Computed values

Crystal; Space group; Theory; Result
AlVO(BO3); No. 14; r2SCAN+U; "density 3.97 g/cm³; energy above competing phases 14 meV/atom"
Ba2ZrPoO6; No. 225; r2SCAN meta-GGA; "shear modulus 78 GPa; Young's modulus 197 GPa"
TaMnAl; No. 63; r2SCAN meta-GGA; volume 14.9 Å³ per atom
BiRuO4; No. 60; HSE06 hybrid DFT; calculated least direct gap 1.46 eV